Task: estimate the r²SCAN+D4 result for rhombohedral NbSeBr [R3m].
Answer: electron density-of-states effective mass 2.56 m_e, minimum energy separation to the next conduction band for states near the CBM 0.53 eV, minimum directional electron effective mass 0.62 m_e, electron effective mass in the heaviest direction 0.90 m_e, splitting between the lowest and next conduction bands at the conduction band minimum 0.90 eV and hole DOS mass 1.16 m_e

Q: What does r²SCAN+rVV10 give for cubic K₂Sn₂O₃ [I2₁3]?
A: The electron density-of-states effective mass is 2.46 m_e, the minimum directional electron effective mass is 0.91 m_e, the electron effective mass in the heaviest direction is 0.91 m_e, the splitting between the lowest and next conduction bands at the conduction band minimum is 0.21 eV, the hole DOS mass is 0.24 m_e and the hole effective mass in the lightest direction is 0.25 m_e.

Task: estimate the r2SCAN meta-GGA result for monoclinic Ca₂InNbO₆ [P2₁/c].
Answer: electron density-of-states effective mass 1.03 m_e, minimum directional electron effective mass 0.81 m_e, electron effective mass in the heaviest direction 1.57 m_e, splitting between the lowest and next conduction bands at the conduction band minimum 0.44 eV, hole DOS mass 11.90 m_e and hole effective mass in the lightest direction 4.22 m_e

Task: estimate the r²SCAN+rVV10 result for orthorhombic ordered InSe₀.₅S₀.₅ [Pmma].
Answer: electron density-of-states effective mass 0.47 m_e, minimum directional electron effective mass 0.12 m_e, electron effective mass in the heaviest direction 0.97 m_e, splitting between the lowest and next conduction bands at the conduction band minimum 0.82 eV, hole DOS mass 0.56 m_e and hole effective mass in the lightest direction 0.25 m_e